- BiInSe3 (space group R3m), Sn on Bi's site: HSE06 transition level above valence band (+1/-1) 0.58 eV, transition level below conduction band (+1/-1) 0.64 eV
- InGeSe (space group R-3m), interstitial H: DD-RSH-CAM transition level above valence band (+1/-1) 0.63 eV, transition level below conduction band (+1/-1) 0.31 eV
- AlPS$_4$ (space group P$\bar{4}$2c, tetragonal), S-site vacancy (VS): DD-RSH-CAM transition level above valence band (+1/0) 1.19 eV, transition level below conduction band (+1/0) 3.56 eV, transition level above valence band (0/-2) 3.38 eV, transition level below conduction band (0/-2) 1.36 eV
- monoclinic ZrO$_2$ (space group P2$_1$/c, monoclinic), Co substitutional on Zr (CoZr): r²SCAN with HSE06 band edges transition level above valence band (+3/+2) 0.41 eV
- LaAs$_2$ (space group P2$_1$/c, monoclinic), C substitutional on As (CAs), site 4e at 0.28 0.62 0.45: HSE06 transition level above valence band (+1/0) 0.15 eV, transition level below conduction band (+1/0) 0.25 eV, transition level above valence band (0/-1) 0.25 eV, transition level below conduction band (0/-1) 0.15 eV
- LaZnSbO (space group P4/nmm, tetragonal), antisite O on the Sb sublattice (OSb): DD-RSH-CAM (remark: further charges may be stable) transition level above valence band (+1/-1) 0.39 eV, transition level below conduction band (+1/-1) 0.40 eV
- Al$_4$GeO$_8$ (space group C2/m, monoclinic), Sb substitutional on Ge (SbGe): DD-RSH-CAM transition level above valence band (+1/-1) 6.35 eV, transition level below conduction band (+1/-1) 1.79 eV
- Cu$_2$TiSe$_3$ (space group C2/m, monoclinic), Nb substitutional on Ti (NbTi): HSE06 (remark: further charges may be stable) transition level above valence band (+1/0) 0.38 eV, transition level below conduction band (+1/0) 0.46 eV
- Hg$_2$GeO$_4$ (space group Fddd, orthorhombic), vanadium substitutional on Ge: r²SCAN+rVV10 with HSE06 band edges transition level above valence band (+1/0) 2.24 eV
- amorphous Al$_{50}$N$_{50}$, Se substitutional on Al (SeAl), mean over sites: HSE06 (remark: this method failed its lab check in oxides; a learned potential made the glass) transition level above valence band (+3/+2) 0.52 eV, transition level below conduction band (+3/+2) 3.00 eV, transition level above valence band (+2/+1) 0.27 eV, transition level below conduction band (+2/+1) 3.25 eV, transition level above valence band (+1/0) 1.50 eV, transition level below conduction band (+1/0) 2.02 eV
- Lu$_6$WO$_{12}$ (space group R$\bar{3}$, rhombohedral), antisite W on the Lu sublattice (WLu): HSE06 (remark: further charges may be stable) transition level above valence band (+2/+1) 3.22 eV, transition level below conduction band (+2/+1) 1.10 eV
- BaTe$_2$F$_{10}$ (space group C2/c, monoclinic), La substitutional on Ba (LaBa): r²SCAN+rVV10 with HSE06 band edges transition level above valence band (+1/-1) 4.42 eV, transition level below conduction band (+1/-1) 2.13 eV
- Na$_8$GeAs$_4$ (space group Fd$\bar{3}$m, cubic), As self-interstitial ($\mathrm{As_{i}}$): DD-RSH-CAM transition level above valence band (+1/0) 0.97 eV, transition level below conduction band (+1/0) 0.08 eV, transition level above valence band (0/-1) 1.03 eV, transition level below conduction band (0/-1) 0.01 eV
- CuNb$_3$O$_8$ (space group P2$_1$/c, monoclinic), H in an interstitial position ($\mathrm{H_{i}}$): HSE06 (remark: further charges may be stable) transition level above valence band (+1/0) 1.29 eV, transition level below conduction band (+1/0) 0.48 eV
- chalcopyrite ZnSnN$_2$, O substitutional on N (ON): r²SCAN with HSE06 band edges (remark: further charges may be stable) transition level above valence band (+1/0) 1.17 eV
- CsAgHfTe$_3$ (space group P2$_1$/m, monoclinic), Nb substitutional on Hf (NbHf): HSE06 transition level above valence band (0/-1) 0.63 eV, transition level below conduction band (0/-1) 0.14 eV
- Ba$_8$In$_8$O$_{19}$ (space group Cm, monoclinic), C substitutional on O (CO), site 4b at 0.28 0.39 0.22: r²SCAN with HSE06 band edges transition level above valence band (+4/+3) 0.46 eV
- h-BN (space group P6$_3$/mmc, hexagonal), N-site vacancy paired with a C substitutional on N (VN–CN): HSE06 (remark: C_N–v_N(0) is lower with its parts further apart; C_N–v_N(-1) is lower with its parts further apart) transition level above valence band (0/-1) 4.37 eV, transition level below conduction band (0/-1) 1.19 eV
- zinc-blende SiC, Nb substitutional on Si (NbSi): r²SCAN with HSE06 band edges (remark: further charges may be stable) transition level above valence band (+1/0) 2.07 eV, transition level below conduction band (+1/0) 0.16 eV
- BiGeTe$_3$ (space group P$\bar{3}$1m, trigonal), F substitutional on Te (FTe): HSE06 transition level above valence band (+1/-1) 0.37 eV, transition level below conduction band (+1/-1) 0.37 eV
- chalcopyrite CdSiSb$_2$, antisite Sb on the Cd sublattice (SbCd): HSE06 transition level above valence band (+2/+1) 0.06 eV, transition level below conduction band (+2/+1) 0.88 eV, transition level above valence band (+1/-1) 0.69 eV, transition level below conduction band (+1/-1) 0.24 eV
- RuSbS (space group P21/c), interstitial H: DD-RSH-CAM transition level above valence band (+1/0) 0.86 eV, transition level below conduction band (+1/0) 0.45 eV, transition level above valence band (0/-1) 0.99 eV, transition level below conduction band (0/-1) 0.32 eV
- CdZn$_2$Te$_3$ (space group Cc, monoclinic), Gd substitutional on Cd (GdCd): r²SCAN+rVV10 with HSE06 band edges (remark: further charges may be stable; 4f levels left out) transition level above valence band (+1/-1) 1.92 eV, transition level below conduction band (+1/-1) 0.09 eV
- B1 CaO, Co substitutional on Ca (CoCa): r²SCAN with HSE06 band edges transition level above valence band (+3/+2) 0.04 eV, transition level below conduction band (+3/+2) 5.27 eV, transition level above valence band (+2/+1) 0.61 eV